First-principles data

Calculations on CSe₂ [P4₂/mnm, no. 136] with r²SCAN+D3(BJ) yield a G_Hill of 2.11 GPa, a Hill Young's modulus EH of 5.59 GPa, an elastic constant C11 of 6.29 GPa, an elastic constant C12 of 3.94 GPa and an elastic constant C13 of 5.50 GPa.

With HSE06, we obtain for La2PdPtGa4Al8 [I4/mmm] a formation enthalpy of -0.76 eV atom⁻¹.

Calculations on SrPbF6 [R-3] with GAM yield a formation enthalpy of -2.76 eV atom⁻¹.

Calculations on BaMgZnGa2 [F222] with vdW-DF-cx (remark: doubtful: it includes the strain energy of another functional's geometry) yield a formation enthalpy of -0.39 eV atom⁻¹.